DFT results

crystal & space group & case & theory & remark & shortest Cu–Te bond length, q = +1 [Å] & Cu displacement from the ideal lattice site, charge state +1 [Å] & shortest Cu–Te bond length, q = 0 [Å] & Cu displacement from the ideal lattice site, charge state 0 [Å] & shortest Cu–Te bond length, q = -1 [Å] & Cu displacement from the ideal lattice site, charge state -1 [Å] \\
\hline
2H-MoTe2 & P63/mmc & Cu on Mo's site & HSE06 hybrid DFT & this charge state isn't settled & 2.63 & 0.03 & 2.62 & 0.02 & 2.59 & 0.09 \\